Formula	System	Functional	Remark	Result
amorphous InGaO_x (In/Ga = 1/2)	Ga atom (bonded to 4 O; 3.32 Å from the defect) at an O vacancy holding two H (charge +2; as one H on metal and a hydroxyl; the missing O was bonded to 3 Ga; nearest metals Ga at 1.8 Å, Ga at 2.3 Å, Ga at 2.7 Å, Ga at 3.0 Å and Ga at 3.0 Å)	HSE06 on r2SCAN geometries	such values missed their lab check; a learned potential made the glass	quadrupole interaction constant C_Q of the ⁷¹Ga nucleus -13.9 MHz
α-quartz silica	iridium in an interstitial position, charge +3, atom: O with 2 Si at 1.71 to 1.72 Å and 1 Ir at 2.14 Å, 2.1 Å from the defect	r2SCAN ΔSCF	such values missed their lab check	initial-state component of the oxygen 1s XPS chemical shift, referenced to the defect-free host 4.66 eV
interstitial oxygen near the interface between amorphous HfO₂ and the underlying amorphous Al₂O₃	5.8 Å from interface 1 in a-HfO₂, coordinated by 3 Hf and 1 O in the +2 charge state and by 4 Hf in the -2 charge state	TASK	one site in one model; a metastable level in HSE06; the glass itself may hold the carrier; includes a wider rearrangement of the stack; the defect moves or rebonds away from this site; not converged with the cell's size; its depth differs with its charge; the same calculation in HSE06 missed its lab check	(0/-1) charge transition level above the VBM of amorphous HfO₂ 0.58 eV; (-1/-2) charge transition level above the VBM of amorphous HfO₂ 0.27 eV
Cl on an inner site of S in free-standing monolayer TiS3	-	HSE06	depends on the cell's size; such values missed their lab check	(0/+1) defect level above the top of the valence band 0.72 eV; (0/+1) defect level below the bottom of the conduction band 0.38 eV; CTL (+1/0) w.r.t. vacuum -5.05 eV